Simulation summary

* (100)-oriented RhSrGe₃ surface (I4mm, no. 107), 8.8 Å thick film: r²SCAN vacuum work function 3.78 eV
* W₄NbS₁₀ (Cm, no. 8), atomically thin sheet, 1-layer slab: rVV10 vacuum work function 5.84 eV
* Sc3SiTe2 (C2/m), (010) surface, 12.0 Å film: PBEsol vacuum work function 3.81 eV
* (100)-oriented AlGa₂LaMg surface (I-4m2, no. 119), 4.3 Å thick film: PBEsol vacuum work function 3.68 eV
* P, substitutional Te atom in a sheet, 1 out of 48: EV93 (remark: doubtful) vacuum work function 4.04 eV
* (010)-oriented Zr₃C₂O surface (C2/m, no. 12), 4.9 Å thick film: r²SCAN vacuum work function 2.81 eV
* Ti2TaMo6 (C2/m), (010) surface, 19.8 Å film: r²SCAN vacuum work function 4.70 eV
* Fe3Sn, (10-10) film, about 9 Å thick, with Ga for the outermost Sn: HSE03 (remark: doubtful) vacuum work function 4.44 eV
* (100)-oriented InAu₄ surface (I4/m, no. 87), 13.2 Å thick film: HSE06 (remark: doubtful: the cells may differ in a second way, such as a distortion that only some of them made, so their differences needn't come from the stated change) vacuum work function 4.49 eV
* (100)-oriented Co₂RhNb₂ surface (P4/mbm, no. 127), 6.7 Å thick film: HSEsol vacuum work function 4.07 eV
* (100)-oriented Pd₂Ta surface (Immm, no. 71), 5.7 Å thick film: PBEsol vacuum work function 4.51 eV
* (111)-oriented Pb₃Yb surface (Pm-3m, no. 221), 11.1 Å thick film: TM vacuum work function 3.59 eV
* (101)-oriented Sn₄AuIr surface (P4/mmm, no. 123), 3.8 Å thick film: PBEsol vacuum work function 4.24 eV
* CaCu4Zn4 (I4/m), (101) surface, 3.8 Å film: r²SCAN vacuum work function 3.99 eV
* MoRu2, (0001) film, about 13 Å thick, with Fe for the outermost Ru: LDA vacuum work function 4.74 eV
* (110)-oriented Al₄CuNi₅ surface (P4/mmm, no. 123), 6.1 Å thick film: PBEsol vacuum work function 4.84 eV
* V2In (I4/mmm), (110) surface, 8.9 Å film: r²SCAN vacuum work function 4.56 eV
* MoTiSe₄ (C2/m, no. 12), atomically thin sheet, 1-layer slab: HSE03 vacuum work function 5.86 eV
* (11-20)-oriented Ti₄SiC₂As surface (P-6m2, no. 187), 7.7 Å thick film: LDA vacuum work function 3.79 eV
* (100)-oriented RuNiLaGe₂ surface (I-4m2, no. 119), 12.2 Å thick film: PBEsol vacuum work function 3.73 eV
* (10-11)-oriented Al₄Pt₂Ti surface (R-3m, no. 166), 10.9 Å thick film: LDA vacuum work function 4.70 eV
* Zr3TaSe8, P substituting for Se (site 4 of 4) in a sheet, 6.25% P: mBEEF vacuum work function 5.34 eV
* (11-20)-oriented AlAuNb surface (P-6m2, no. 187), 10.9 Å thick film: PBEsol (remark: doubtful: the smearing may have much effect on the result) vacuum work function 4.68 eV
* (100)-oriented Rh₈Ru surface (I4/mmm, no. 139), 12.0 Å thick film: r²SCAN vacuum work function 4.41 eV
* (11-20)-oriented Cu₂Pt₂Co surface (R3m, no. 160), 4.0 Å thick film: r²SCAN vacuum work function 4.64 eV
* (10-11)-oriented Ni₆YGe₆ surface (P6/mmm, no. 191), 7.7 Å thick film: PBEsol vacuum work function 4.67 eV
* Zn₂Ca₂Sr, slab cut parallel to the (100) plane, thickness: approx. 9 Å, indexing: ordered cell, substitution: Ba for outermost Ca: HSE06 vacuum work function 2.50 eV
* (10-10)-oriented InHf₅ surface (P-62m, no. 189), 9.4 Å thick film: r²SCAN vacuum work function 3.21 eV
* Co5Pt6Cu, (010) film, about 11 Å thick ({110} on the underlying tetragonal axes), with Fe for the outermost Co: PBEsol vacuum work function 5.20 eV
* (110)-oriented InNiSc₂ surface (P4/mmm, no. 123), 11.2 Å thick film: LDA vacuum work function 3.93 eV
* MnRh2Ga (Fm-3m), (110) surface, 4.2 Å film: LDA vacuum work function 4.81 eV
* NbAsSe₅, Nb-site Mo in a sheet, 1 out of 4: PBEsol vacuum work function 4.66 eV